Q: What does DFT (PBEsol) give for Cs1 O4 Os1 Rb1 (space group I4̄)?
A: The formation enthalpy is -1.4 eV per atom.

Q: What does optPBE-vdW give for Bi3 Sb1 Se3 (space group P2₁/m)?
A: The theoretical lowest direct bandgap is 0.573 eV.

Q: What does r2SCAN+D3(BJ) give for beryllium selenide (space group P3̄m1)?
A: The electron effective mass m* is 0.48 mₑ.

Task: estimate the BEEF-vdW result for B2 Ni2 Y1 (space group Fddd).
Answer: formation enthalpy -0.4 eV per atom